formula	space group	case	functional	remark	result
SnF4 (001) surface	-	ligand transfer F* + AlCl2(CH3) → Cl* + AlFCl(CH3), which hands Cl to a top Sn atom (originally bonded to 6 F), 1.65 nm² supercell	r²SCAN+rVV10	not checked against measurements	adsorption energy before reaction (negative if bound) -1.32 eV; reaction energy (from the separated reactants to the separated products) -0.54 eV; reaction energy (from the separated reactants to the adsorbed products, before desorption) -1.72 eV; desorption energy of the gaseous product 1.18 eV
polar orthorhombic (Pca21) Hf0.5Zr0.5O2 with Sn on 6.25% of the cation sites	-	uniform cation-plane-crossing switching path through Pbcm (oxygen crosses), (111) film, ε_biax = 0%, one quasirandom Hf15Zr15Sn2O64 cell	r²SCAN+rVV10	-	volume per cation site (at the transition state) 32.90 Å³; calculated band gap (at the transition state) 4.41 eV
amorphous phase of InGaZnO4 (270 K/ps quench)	-	Zn atom (bonded to 5 O; to 4 O without the defect; 2.99 Å from the defect) at an O vacancy with one H 4.0 Å away (charge +1; as H on metal; the missing O was bonded to 1 In and 2 Zn; the metals nearest to the vacant site are Zn at 1.8 Å, In at 2.2 Å, Zn at 2.3 Å, In at 2.8 Å and Ga at 3.1 Å)	DFT (r2SCAN)	not checked against measurements; a learned potential made the glass; includes a lasting rearrangement of the glass; without the cell's charged background, about 0.2 eV higher per unit of positive charge; with the core hole its sign may differ	initial-state Zn 1s binding-energy shift (relative to its element's mean in the defect-free film) -0.25 eV; initial-state Zn 1s binding-energy shift (relative to the same atom without the defect) 0.03 eV
β-Si3N4(0001) with 6.0 NH2 and 6.0 NH per nm²	-	reaction N-H* + N-Mg(C5H5)* → (N)2Mg* + CpH (later ligand exchange; following N-H* + MgCp2 → N-Mg(C5H5)* + CpH; the grafted Mg is bonded to one N and two NH2 of the surface), 1.50 nm² cell	r²SCAN+rVV10	-	highest occupied level of the slab (before the step, relative to vacuum) -5.00 eV; lowest unoccupied level of the slab (before the step, relative to vacuum) -1.12 eV; change in the cell's outward dipole (at the transition state, from the surface before the step) 0.69 e Å; Hirshfeld charge of the reacting N atom (at the transition state) -0.37 e
m-O2Zr	-	Ga_Zr center, N↑ − N↓ equivalent to 1 μB at q = 0 and 0 μB at q = -1	HISS	the same atoms are lower as another defect	mass-weighted displacement ΔQ between the charge states (0/-1) 3.50 amu^½ Å; largest displacement of an atom between the charge states (0/-1) 0.31 Å
the reaction CH3CH(CH3)OH* → CH3C(CH3)OH* + H* on Mo(110) precovered with 1.1 PhMe per nm²	-	1.75 nm² cell	rev-vdW-DF2	this method missed its lab check on clean surfaces' barriers; any barrier to entering the layer is left out	energy of the transition state relative to the gas-phase reactant -0.05 eV
β-Ga2O3	C2/m, monoclinic	Pd_Ga center, charge -1, spin 1, on the Ga site with 6 O at a mean 2.00 Å, about Cs symmetry, nucleus: Ga with 6 O at 1.95 to 2.10 Å, 3.1 Å from the atom with the most spin, mean of 2 alike	hybrid DFT (HSE06)	-	quadrupole coupling eQVzz/h of ⁶⁹Ga 13.7 MHz; field-gradient asymmetry η 0.28; net spin on the atom (in its Voronoi cell) -0.002 electrons; net s spin on the atom (in its PAW sphere) -0.001 electrons; net p spin on the atom (in its PAW sphere) -0.001 electrons
bare monoclinic HfO2(-111)	-	band of the symmetric Mo-F stretch of F bonded to Mo (one mode per cell) at the reacting site after the step MoF6 → MoF5* + F*, 1.3 nm² cell	r²SCAN+rVV10	such values missed their lab check in r2SCAN+rVV10; other bonds also changed, which the equation doesn't show; the product may have lower forms	harmonic wavenumber 702 cm-1
the reaction AlH(CH3)2* → Al(CH3)2* + H* on Al/Ir-terminated IrAl(110) precovered with 9.8 F per nm²	-	1.02 nm² cell	rev-vdW-DF2	this method missed its lab check on clean surfaces' barriers; the surface itself rearranges; an adsorbed state may be short-lived; the layer has a lower arrangement that the search missed; the saddle has no imaginary mode on a rigid slab; the layer rearranges into a higher form than its reference, and a lower one may exist; the search may have missed a lower arrangement of the layer; may include a further rebuilding of the surface	reverse activation barrier from the separately adsorbed products 0.31 eV
Si-N cleavage reaction in silicon nitride wet etching by aqueous OH⁻ (model cluster Si(OH)3-NHSiH3)	-	no added explicit water, 1 mol L⁻¹ etchant, associative reaction path	r²SCAN-D4/SMD//B3LYP-D4	this method missed its lab check; with so few waters the barrier may be far off; ωB97M-V's Si-N barriers are far below those from measured etch rates	Gibbs energy barrier at 25 °C (largest rise from the reactants or any minimum reached first) 69.0 kJ/mol; log10 of the Eyring rate per bond in s⁻¹ (25 °C, 1 mol/L of etchant) 0.7
zinc blende SZn	-	(Ag_Zn + H_i) complex, charge 0, C3v symmetry, local vibrational mode: the 2nd highest of 4, a bend or wag of H across its bond to S, 2-fold degenerate	PBEsol at r²SCAN's lattice	-	harmonic wavenumber (64-site cell, one k-point) 527 cm-1
Al4Sb3As	P-43m	interstitial H, an ordered alloy, with the pure elements as reservoirs	r²SCAN+rVV10 with HSE06 band edges	a lower state may be missing; not checked against measurements	formation energy with Fermi level in mid gap 1.09 eV; most stable charge with Fermi level in mid gap -1 e